First-principles data

| compound | system | theory | remark | mole fraction at the temperature giving a vapor pressure of 1 Torr |
|---|---|---|---|---|
| gaseous La2(C4H14NSi2)6 in the saturated vapor over solid La2(C4H14NSi2)6 (C4H14NSi2 has SMILES C[SiH](C)[N-][SiH](C)C) | molecular crystal, sp. gr. P-1, Z(primitive) = 2 | rev-vdW-DF2 | this method missed its lab check on differences between like compounds; melting and decomposition are ignored; this method overstates metal-organics' vapor pressures, on average over tenfold; this functional's sublimation energies depend on the pseudopotentials | 7.5e-06 |
| gaseous Os2(C5H4Me)2(CO)4 in the saturated vapor over solid Os2(C5H4Me)2(CO)4 | hypothetical P21/c molecular crystal with 2 formula units in the primitive cell, packing taken from the Ru analog | r²SCAN-D4//rev-vdW-DF2 | the same calculation in rev-vdW-DF2 missed its lab check on differences between like compounds; melting and decomposition are ignored; this method overstates metal-organics' vapor pressures, on average over tenfold | 1 |
| gaseous In2(C5H9O2)2(C4H9)4 in the saturated vapor over solid In2(C5H9O2)2(C4H9)4 (C5H9O2 has SMILES [O-]CC1CCCO1, C4H9 has SMILES [CH2-]C(C)C) | 1-formula-unit primitive cell of a hypothetical P-1 molecular crystal, packed as in the analogous Al compound | r²SCAN+rVV10//rev-vdW-DF2 | the same calculation in rev-vdW-DF2 missed its lab check on differences between like compounds; melting and decomposition are ignored | 0.99 |
| gaseous Ho(O2CtBu)3 in the saturated vapor over solid Ho(O2CtBu)3 | chain structure, space group P63/m, an ordered model of a disordered crystal | PBE0-D4//rev-vdW-DF2 | the same calculation in rev-vdW-DF2 missed its lab check on differences between like compounds; melting and decomposition are ignored; this method overstates metal-organics' vapor pressures, on average over tenfold; the volume may be wrong, to judge by measurements; a very soft mode may overstate the entropy and pressure | 0.92 |
| gaseous MoC4F6O4 in the saturated vapor over solid Mo2(O2CCF3)4 | molecular crystal, space group P-1, 1 formula unit per primitive cell | rev-vdW-DF2 | this method missed its lab check on differences between like compounds; melting and decomposition are ignored; this method overstates metal-organics' vapor pressures, on average over tenfold; a very soft mode may overstate the entropy and pressure; this functional's sublimation energies depend on the pseudopotentials | 2.6e-41 |
| gaseous Ga2(C4H11OSi)2(CH2SiMe3)4 in the saturated vapor over solid Ga2(C4H11OSi)2(CH2SiMe3)4 (C4H11OSi has SMILES C[Si](C)(C)C[O-], CH2SiMe3 has SMILES C[Si](C)(C)[CH2-]) | molecular crystal, sp. gr. P-1, Z(primitive) = 2 | rev-vdW-DF2 | this method missed its lab check on differences between like compounds; melting and decomposition are ignored; this method overstates metal-organics' vapor pressures, on average over tenfold; this functional's sublimation energies depend on the pseudopotentials | 0.96 |
| gaseous Y2(OtBu)2(C5H5)4 in the saturated vapor over solid Y2(OtBu)2(C5H5)4 | molecular crystal, space group P21/c, 2 formula units per primitive cell, hypothetical packing copied from the Er analogue | rev-vdW-DF2 | this method missed its lab check on differences between like compounds; melting and decomposition are ignored; this method overstates metal-organics' vapor pressures, on average over tenfold; a very soft mode may overstate the entropy and pressure; this functional's sublimation energies depend on the pseudopotentials | 0.017 |
| gaseous Ga2(C7H10F6NO2)2(Me)4 in the saturated vapor over solid Ga2(C7H10F6NO2)2(Me)4 (C7H10F6NO2 has SMILES COCCNCC([O-])(C(F)(F)F)C(F)(F)F) | hypothetical P21/c molecular crystal with 2 formula units in the primitive cell, packing taken from the In analog | r²SCAN-D4//rev-vdW-DF2 | the same calculation in rev-vdW-DF2 missed its lab check on differences between like compounds; melting and decomposition are ignored; this method overstates metal-organics' vapor pressures, on average over tenfold; the molecule's bonds changed as the crystal relaxed, so its structure may be wrong; the molecule's bonding changes as it leaves the crystal | 1.7e-07 |
| gaseous Al2(hmds)2(Me)2(NH2)2 in the saturated vapor over solid Al2(hmds)2(Me)2(NH2)2 | hypothetical P21/c molecular crystal with 2 formula units in the primitive cell, packing taken from the Ga analog | r²SCAN+rVV10//rev-vdW-DF2 | the same calculation in rev-vdW-DF2 missed its lab check on differences between like compounds; melting and decomposition are ignored; a very soft mode may overstate the entropy and pressure | 1 |